{"formula": "CuAsSe4", "sg": "C2/m", "xc": "vdW-DF-cx", "volume [Å³/atom]": 20.4}
{"formula": "Mg2ZnSe2Te", "sg": "I-4m2", "case": "+3.38% shear strain between [100] and [001]", "xc": "DFT (PBEsol)", "energy relative to the unstrained cell [meV/atom]": 1.823, "shear stress [GPa]": 0.647}
{"formula": "VFe5Cu2", "sg": "I4/mmm", "xc": "DFT (PBEsol)", "remark": "doubtful", "density [g/cm³]": 8.397, "mean distance to the nearest neighbour [Å]": 2.427, "lattice constant a [Å]": 3.433, "lattice constant c [Å]": 15.35, "mean distance from the Fe site to its 12 nearest neighbours [Å]": 2.527}
{"formula": "LuMn2Sn2", "sg": "I4/mmm", "xc": "r2SCAN meta-GGA", "remark": "not the ground state", "net moment [μB/atom]": 0.00}
{"formula": "chalcopyrite LiInTe2", "xc": "DFT (PBEsol)", "bulk modulus [GPa]": 26}
{"formula": "MgCu2F12", "sg": "P-4m2", "case": "at 2 GPa", "xc": "r2SCAN+D3(BJ)", "remark": "doubtful", "mean electron mass [m_e]": 0.71}
{"formula": "O", "sg": "I4/mmm", "case": "at 6 GPa", "xc": "optB88-vdW", "volume [Å³/atom]": 9.4}
{"formula": "CaPdP", "sg": "P63/mmc", "xc": "DFT (PBEsol)", "bulk modulus [GPa]": 89}
{"formula": "Pd2CuIn", "sg": "P4/mmm", "xc": "r2SCAN meta-GGA", "reflectance at 589 nm [%]": 61.32, "refractive index at 589 nm": 2.250, "extinction coefficient at 589 nm": 3.564, "refractive index at 193 nm": 1.367, "extinction coefficient at 193 nm": 1.589}
{"formula": "C2Cl4N3P", "sg": "Cmcm", "case": "at 2 GPa", "xc": "rVV10", "volume [Å³/atom]": 17.3}
{"formula": "CrMnF6", "sg": "R-3", "xc": "vdW-DF-cx", "net moment [μB/atom]": 0.12}
{"formula": "SiO2", "sg": "P6222", "case": "-2.4% uniaxial strain along [0001]", "xc": "HSE06 hybrid DFT", "mean transverse strain [%]": 0.984}